Calculations on ordered WTe0.5Se1.5 in Pm with r2SCAN+rVV10 yield a wavelength of the dip in R(λ) of 570 nm and a reflectivity at the dip of 32 %.
Calculations on Tl3Pb4 in I4/mmm with r2SCAN yield a wavelength of the dip in R(λ) of 700 nm and a reflectivity at the dip of 69 %.
With r2SCAN, we obtain for Ru2GaGe in P4/mmm a wavelength of the dip in R(λ) of 730 nm and a reflectivity at the dip of 27 %.
With r2SCAN, we obtain for ordered Sc3In0.5Al0.5 in P4/mmm a wavelength of the dip in R(λ) of 400 nm and a reflectivity at the dip of 37 %.
Calculations on Mg3IrAl3Ge2 in P-62m with r2SCAN yield a wavelength of the dip in R(λ) of 460 nm and a reflectivity at the dip of 47 %.
Calculations on BaAg2O3 in Pmmn with r2SCAN yield a wavelength of the dip in R(λ) of 410 nm and a reflectivity at the dip of 16 %.
With r2SCAN, we obtain for Ti6NbIr5 in Cmmm a wavelength of the dip in R(λ) of 410 nm and a reflectivity at the dip of 49 %.
With r2SCAN, we obtain for ordered Mg1.5Zn0.5Ni in Fd-3m a wavelength of the dip in R(λ) of 430 nm and a reflectivity at the dip of 58 %.